Calculated properties

DFT-PBEsol gives a neutral Zn monovacancy (VZn) (site 2 of 4) in Cd$_4$Zn$_4$STe$_7$ (P1) (32-atom simulation cell, with respect to the elemental phases) (remark: doubtful: it includes the strain energy of another functional's geometry) an energy of formation of 2.1 eV.
optB88-vdW predicts that body-centered cubic Ta has a bulk modulus B$_0$ of 196 GPa. When it is measured, the bulk modulus is 196.3 GPa (bcc, polycrystal, 298 K).
HSE06@PBE predicts that a (001)-oriented CaMgO$_4$ surface (P2$_1$/c) (5.2 Å thin film) has a conduction band minimum below the vacuum level of 1.1 eV.
PBE+D3(BJ) gives a sheet of GaSbTe3 (R3m) (2 layers) an avg. NN distance r$_{NN}$ of 2.894 Å, a thickness d from the bottommost to the topmost atom of 16.78 Å and a mean interlayer distance of 9.750 Å.
DFT (LDA) predicts that the (110) surface of rutile TiO2 (P42/mnm) (6.4 Å film) has a calculated minimum direct energy gap of 2.348 eV. As measured, bulk TiO2 (rutile, P42/mnm) has a smallest direct gap of 3.2 eV.
DFT (LDA) gives a (110)-oriented PbTe surface (Fm$\bar{3}$m) (4.5 Å thin film) an ionization potential (IP) of 4.8 eV. In the lab, PbTe (Fm-3m) shows an ionisation energy of 5 eV (photoemission threshold).
PET-OMAD-S (machine-learned potential) predicts that TaV$_4$ (C2/m) (remark: without LO-TO splitting) has a highest Γ-point phonon frequency of 234 cm-1.
MACE-MPA-0+D3(BJ) (machine-learned potential) gives LuAl$_3$O$_6$ (Cm) a cell volume per atom of 11 Å3/atom.
PET-OMat-S (machine-learned potential) gives a (111)-oriented L12 Pt$_3$Fe surface (Pm$\bar{3}$m) (4.5 Å thin film) (remark: not the ground state) a surface energy of 1.6 J/m^2.
DFT-PBE predicts that a (100)-oriented CdZn$_4$SSe$_4$ surface (Imm2) (4.1 Å thin film) has a conduction band minimum below the vacuum level of 3.5 eV.
DFT-r2SCAN gives a (100)-oriented TiCd surface (P4/nmm) (7.2 Å thin film) (remark: doubtful: it includes the strain energy of another functional's geometry) a surface energy of 1.6 J/m^2.
PET-OMat-S (machine-learned potential) gives Ti$_7$C$_2$N$_5$ (C2/m) a bulk modulus B$_0$ of 258 GPa.
MACE-MPA-0+D3(BJ) (machine-learned potential) gives a sheet of WSSe (P-3m1) (4 layers) a cleavage energy of 0.5 J/m^2.
DFT-PBEsol predicts that a (001) film of YbSi (about 8 Å thick) has a unit-cell parameter a of 4.426 Å, a b-axis length of 10.53 Å, an avg. NN distance r$_{NN}$ of 2.712 Å and a thickness d from the bottommost to the topmost atom of 6.127 Å.
DFT-PBE gives the Bi_{Mo} defect (site 1 of 4) in Mo4SSeTe6 (Pm) (site fraction 1/8) (remark: doubtful: it includes the strain energy of another functional's geometry) a substitutional energy of 2.9 eV.
PET-OMat-S (machine-learned potential) predicts that Ga substituting for Al (4-fold site) in theta-Al2O3 (C2/m) (1 in 12) has a substitutional energy of 2.9 eV.
DFT-PBE predicts that a neutral H interstitial ($\mathrm{H_{i}}$) in Li$_2$TaNbO$_6$ (R3) (cell size N$_{atoms}$ = 40) (remark: doubtful) has a net spin magnetic moment per cell of 0.323 Bohr magnetons and a largest single-site spin moment (m$_{max}$) of 0.099 Bohr magnetons.
DFT-r2SCAN gives a (11$\bar{2}$0)-oriented ordered HgS$_{0.2}$Se$_{0.8}$ surface (R3m) (6.5 Å thin film) a conduction band minimum below the vacuum level of 4.5 eV.
LDA (VWN) gives a (001)-oriented Hf$_3$C$_2$N surface (I4/mmm) (13.7 Å thin film) a calculated band-gap energy of 0.0 eV.
PBE+D3 predicts that ordered Al$_3$Si$_{0.5}$Ge$_{0.5}$ (P$\bar{6}$m2) has a density of states N(E) averaged over approximately E$_F$ ± 0.4 eV of 0.433 states/eV per atom.
DFT-PBE predicts that ordered Ge$_{0.25}$Si$_{0.75}$ (C2/m) has a calculated minimum direct energy gap of 0.836 eV.
DFT (LDA) predicts that a (010)-oriented MnP-type PdGe surface (3.6 Å thin film) has a density of states N(E) averaged over approximately E$_F$ ± 0.4 eV of 0.558 states/eV per atom.
DFT-PBE gives F at the O position (FO) in La$_2$O$_3$ (P6/mmm) (1 in every 18 substituted) a substitutional energy of -0.4 eV.
DFT-PBEsol gives the (010) surface of Ba2LaNbO6 (C2/m) (12.3 Å film) (remark: doubtful: it includes the strain energy of another functional's geometry) a surface energy of 1.1 J/m^2.